Computed values

compound, symmetry, system, functional, calculated band-gap energy [eV], experiment
Co₅IrTa₂, "Amm2, no. 38", -, HISS, 0.00, -
Cu₂Ga₂Y, "I4/mmm, no. 139", -, hybrid DFT (HSE06), 0.00, -
cubic gallium(III) antimonide, -, "biaxial ε_∥ = -1%, (001) plane", hybrid DFT (HSE06), 0.85, "unstrained GaSb (zinc blende, F-43m): band gap = 0.73 eV (300 K, direct)"
Be2Zn3CdSeS3Te2, P1, -, hybrid DFT (HSE06), 2.32, -
AgAlHfPd, "F-43m, no. 216", P = 10 GPa, hybrid DFT (HSE06), 0.00, -
CuSSe₂SnY, "Cc, no. 9", "biaxial ε_∥ = +2.4%, (100) plane", B3LYP, 2.40, -
CoSiTa₄, "I422, no. 97", -, DFT-PBEsol, 0.00, -
HfZrTiSe6, P312, at 1 GPa, HSE06+D3(BJ), 0.22, -
CdHg₂Se₅Zn₂, "R3m, no. 160", "biaxial ε_∥ = +2.4%, (0001) plane", HISS+SOC, 1.02, -
In₄SSe₃, "R3m, no. 160", P = 1 GPa, HSE06+D3(BJ), 1.28, -
Cs2AuCdI, P4/nmm, at 8 GPa, hybrid DFT (HSE06), 0.00, -
AgInSr, "Imm2, no. 44", -, SCAN, 0.00, -